DFT results

In$_3$Ga$_2$AsSb$_4$ (11-20) [R3m] (4.5-Å-thick slab) was studied in revPBE+D3(BJ), where its ionization potential equals 4.7 eV.